{"compound": "TiCl4 adsorbed on bare amorphous HfO2", "system": "coverage 0.84 per nm², intact", "method": "r2SCAN+rVV10", "remark": "partly dissociated, with a bond stretched by over 18%; one small patch, and a learned potential made the glass", "shortest bond from adsorbate Cl to surface Hf [Å]": 2.54, "shortest bond from adsorbate Ti to surface O [Å]": 1.84, "maximum change in Ti–Cl bond length upon adsorption [Å]": 0.462}